Calculated properties

triclinic ordered Cu₂ZnGeS₂Te₀.₅Se₁.₅ (P1) / DFT-r2SCAN / ΔE_mix vs. C2 Cu₂ZnGeS₂Te₂ and C2 Cu₂ZnGeS₂Se₂ 6.985 meV atom⁻¹